- hcp La [P63/mmc], (10-10) surface, 6.3 Å film: revPBE+D3(BJ) density of states N(E) averaged over approximately EF ± 0.2 eV 1.847 states/eV per atom
- C54 titanium disilicide: PW91 density of states N(E) averaged over approximately EF ± 0.2 eV 0.365 states/eV per atom